Calculated properties

crystal & symmetry & system & functional & remark & result & experiment \\
\hline
tetragonal Ta3Be2 & P4/mbm, no. 127 & at the lattice parameters of Ta3B2 & DFT-r2SCAN & - & computed band gap 0.00 eV & unstrained Ta3Be2 (tetragonal, P4/mbm): band gap = 0 eV (a metal, no gap) \\
trigonal InMnVBr6 & P312, no. 149 & - & HISS & - & computed band gap 0.00 eV & - \\
tetragonal Ga2Se5 & I4/m, no. 87 & - & SCAN+rVV10 & doubtful & hole mass (harmonic mean over directions) 0.602 m_e & - \\
tetragonal RuCo2Si3 & P4/mmm, no. 123 & - & DFT-r2SCAN & - & computed band gap 0.00 eV & - \\
IrNiSi2 & Pmc21 & - & PBEsol+DMFT & - & largest lasting moment of a d shell in the paramagnet 0.024 μB; largest instantaneous moment of a d shell 0.976 μB; mass enhancement of the quasiparticles 1.060 & - \\
tetragonal RhCu & P4/nmm, no. 129 & - & DFT-PBEsol & - & density of states within about 0.2 eV of the Fermi level 1.008 states/eV per atom; mean Fermi velocity 2.906 10⁵ m/s; Drude plasma energy (mean over directions) 4.889 eV; Drude plasma energy (in the basal plane) 4.989 eV; Drude plasma energy (along c) 4.683 eV; resistivity times mean free path, ρλ (mean over directions) 8.267 10⁻¹⁶ Ω m² & - \\
Ti2TaAl3 & Cmmm & - & DFT-r2SCAN & - & volume 16.2 Å³/atom & - \\
KCdSbBr3Cl3 & P1 & - & DFT-r2SCAN & doubtful & hole mass (harmonic mean over directions) 2.352 m_e & - \\